## ordered Sc$_{0.8}$In$_{0.2}$N (R$\bar{3}$m), neutral Vac$_{N}$ (site 2 of 3), 30-atom cell, μ$_{i}$ = μ$_{i}$(pure element)
PBEsol results
formation enthalpy: 3.64 eV

## ordered Ta$_{0.5}$Nb$_{0.5}$P (P$\bar{6}$m2), Mo$_{Ta}$, 1 out of 9
PBEsol results
cell length a: 3.283 Å
c lattice constant: 6.619 Å
avg. dopant–NN distance (6 neighbors): 2.491 Å
atomic volume change ΔΩ/Ω$_{0}$: -0.462 %

## VNbS$_{4}$(100) surface (Cmmm), film 8.2 angstroms in thickness
PBEsol results
E$_{vac}$ − E$_{F}$: 5.27 eV

## Mg5CdO6 (C2/m), neutral Mg vacancy (site 1 of 3), 24-atom cell, from the pure elements
MACE-MPA-0 (machine-learned potential) results
formation enthalpy: 6.87 eV

## ordered Ga$_{0.75}$Al$_{0.25}$N(010) surface (Cm), film 6.4 angstroms in thickness
PBE results
electron affinity (EA): 3.93 eV

## ordered GeSTe$_{0.25}$Se$_{0.75}$, two-dimensional (2D) nanosheet
LDA results
mean nearest-neighbour (NN) spacing: 2.459 Å
vertical distance between the top and bottom atoms: 3.242 Å
cell length a: 6.913 Å
mean nearest-neighbour (NN) distance of selenium for a coordination number of 3: 2.527 Å
mean nearest-neighbour (NN) distance of tellurium for a coordination number of 3: 2.763 Å

## AlGa$_{2}$Nb$_{3}$N$_{8}$ (Pm)
LDA results
remark: doubtful: it includes the strain energy of another functional's geometry
E$_{mix}$ (ref. Ga$_{3}$Nb$_{3}$N$_{8}$ and Al$_{3}$Nb$_{3}$N$_{8}$, both Pm): 0.172 meV per atom

## PtSeTe(11$\bar{2}$0) surface (P3m1), film 7.8 angstroms in thickness
PET-OMAD-S (machine-learned potential) results
surface energy γ: 0.99 J/m2

## Sr2MgWO6 (I4/m), neutral Mg vacancy, 40-atom cell, from the pure elements
r2SCAN results
formation enthalpy: 10.05 eV

## Si$_{2}$CGe (P3m1), neutral Vac$_{Ge}$ (site 1 of 3), 36 atoms/cell
PBEsol results
N(E) within ~0.4 eV of E$_{F}$: 0.186 states/eV per atom

## HfZrCN (P4/mmm), (110) surface, 9.2 Å film
PBEsol results
remark: doubtful: it includes the strain energy of another functional's geometry
surface energy γ: 1.69 J/m2

## titanium nitride(11$\bar{2}$0) surface (P$\bar{6}$m2), film 5.7 angstroms in thickness
PBEsol results
remark: doubtful
largest local magnetic moment (spin contribution): 0.236 μ_B

## wurtzite aluminum arsenide (P6$_{3}$mc)
LDA results
cell length a: 3.983 Å
c lattice constant: 6.547 Å

## NiPt$_{5}$GeSi$_{5}$ (Pm)
r2SCAN results
N(E) within ~0.4 eV of E$_{F}$: 0.215 states/eV per atom

## Au3Cu (Pm-3m), (111) surface, 11.5 Å film
PBE+D3 results
remark: doubtful: the k-mesh, or the interpolation on it, may be too coarse
E$_{vac}$ − E$_{F}$: 5.09 eV

## HfTi$_{2}$Ta$_{2}$NbN$_{6}$ (Pmm2)
PBE results
ρ$_{calc}$: 10.61 g/cc
mean nearest-neighbour (NN) spacing: 2.171 Å
cell length a: 3.106 Å
cell length b: 4.377 Å
c lattice constant: 9.362 Å
mean nearest-neighbour (NN) distance of niobium for a coordination number of 6: 2.216 Å